Compound  Method  Remark  Result
tungsten-silicon-nitrogen glass (52 at.% W, 21 at.% Si and 27 at.% N)  DFT-r2SCAN  a learned potential made the glass  dens. 12.99 g/cm^3; average CN 9.24; bond length averaged over all bonds 2.614 angstrom; formation energy relative to the pure elements 0.0116 eV per atom
tungsten-iridium-molybdenum-boron glass (45 at.% W, 10 at.% Ir, 5 at.% Mo and 40 at.% B)  DFT-r2SCAN  a learned potential made the glass  dens. 15.31 g/cm^3; average CN 11.2; bond length averaged over all bonds 2.558 angstrom; formation energy relative to the pure elements -0.00966 eV per atom
amorphous Si79P21 oxide  DFT-r2SCAN  a learned potential made the glass  static relative permittivity 4.18
amorphous Ge21Ga15S64  r²SCAN+D3  a learned potential made the glass  energy of formation (E_form) -0.423 eV per atom
Nb-doped TiO₂ glass (8 cation % Nb)  r²SCAN with HSE06's shift  a learned potential made the glass  computed band gap energy by the Tauc method 3.94 eV; n(633 nm) 2.436
SiB₀.₅N₁.₈₃₃ glass (2.854 g/cc)  DFT-r2SCAN  a learned potential made the glass  static relative permittivity 8.29
SiC₁.₄₆₂N₁.₃₈₅ glass (2.742 g/cc)  r²SCAN+rVV10  a learned potential made the glass  Young's modulus 247 GPa; average CN 3.29; bond length averaged over all bonds 1.646 angstrom; formation energy relative to the pure elements -0.281 eV per atom; pressure P 0.13 GPa
germanium-silicon-tellurium glass (21 at.% Ge, 40 at.% Si and 39 at.% Te)  r²SCAN+rVV10  a learned potential made the glass  dens. 4.404 g/cm^3; Young's modulus 39.6 GPa; average CN 3.22; bond length averaged over all bonds 2.504 angstrom; formation energy relative to the pure elements 0.0972 eV per atom